{"formula": "perovskite CaTiO₃:La,N (1 La_Ca + 1 N_O per 8 f.u.)", "case": "most stable configuration found, fully relaxed, P1 symmetry, pseudocubic a ≤ b ≤ c", "xc": "r²SCAN+rVV10", "remark": "not checked against measurements; the perovskite cell's tilts and polarity may come from its cation order", "mean metal–anion–metal bridging angle between octahedra [°]": 155.2, "greatest deviation of any interaxial angle from 90° [°]": 0.7}